DFT results

We ran r2SCAN meta-GGA on BaRhGeSi2 (No. 107) and found that its bulk resistivity × MFP, c direction is 20.61 10⁻¹⁶ Ω m².
We ran r2SCAN meta-GGA on Cu2GaAl2 (No. 164) and found that its bulk resistivity × MFP, c direction is 15.75 10⁻¹⁶ Ω m².
We ran r2SCAN meta-GGA on BaRu (No. 194) and found that its bulk resistivity × MFP, c direction is 4.696 10⁻¹⁶ Ω m².
When Mg4TiAg (No. 123) (at the lattice parameters of Mg4ScAg) is calculated with DFT (PBEsol), the bulk resistivity × MFP, c direction is 36.56 10⁻¹⁶ Ω m².
When ZnAg5 (No. 123) is calculated with r2SCAN meta-GGA, the bulk resistivity × MFP, c direction is 9.590 10⁻¹⁶ Ω m².
When Nb2Si (P63/mmc) (on the lattice of Hf2Si) is calculated with r2SCAN meta-GGA, the bulk resistivity × MFP, c direction is 13.47 10⁻¹⁶ Ω m².
When YTiSb (No. 129) is calculated with r2SCAN meta-GGA, the bulk resistivity × MFP, c direction is 50.62 10⁻¹⁶ Ω m².
We ran DFT (PBEsol) on SrZnSi (No. 194) (at the lattice parameters of BaZnSi) and found that its bulk resistivity × MFP, c direction is 89.72 10⁻¹⁶ Ω m².